Calculated properties

tetragonal PbZrS (P4/nmm), at 1 GPa
functional: GGA-PBE
remark: doubtful
density of states at the Fermi level: 0.377 states/eV per atom

trigonal ordered K₀.₅Na₀.₅Br (P3̄m1)
functional: LDA
electron band mass: 0.33 m0

TaO2F (P4/mmm)
functional: CHGNet 0.3.0 (machine-learned potential)
volume: 15.6 Å³ per atom

W2Ni3Co3 (Amm2)
functional: PET-OMat-S (machine-learned potential)
lowest Γ-point phonon frequency excluding acoustic modes (imaginary reported as negative): 98.75 cm-1